First-principles data

When a Cl_Se center (site 4 of 7) in ordered HfSe1.75Te0.25 [No. 156] (substituted fraction x = 1/21) is calculated with PET-MAD-S 1.6 (machine-learned potential) (remark: doubtful: it includes the strain energy of another functional's geometry), the energy of substitution is -0.6 eV. When a Mo_Bi center in anti-ThCr2Si2-type La2BiO2 (substituted fraction x = 1/5) is calculated with r2SCAN, the energy of substitution is 4.4 eV.